Simulation summary

formula	space group	case	method	remark	result
zinc-blende ZnS	F-43m	vacancy of S, net spin 0 μB at charge +2 and 1 μB at charge +1	DD-r²SCAN	one charge is never the lowest (negative U); from an extrapolated curve; such barriers missed their lab check, and real ones can be far lower	classical capture barrier from the configuration-coordinate curves (electron capture at charge +2) 0.16 eV
sapphire (Al₂O₃)	-	As at the O position (As_{O}), net spin 0 μB at charge +5 and 1 μB at charge +4	DD-r²SCAN	it has rearranged away from the named sites; an unsure charge correction; such barriers missed their lab check, and real ones can be far lower	classical capture barrier from the configuration-coordinate curves (hole capture at charge +4) 0.65 eV; Marcus capture barrier (hole capture at charge +4) 0.57 eV